Computed values

Crystal; Space group; System; Functional; Remark; Only stable charge state [e]
α-SnO; P4/nmm; Mg on Sn's site; HSE06; this method missed its lab check; 0.00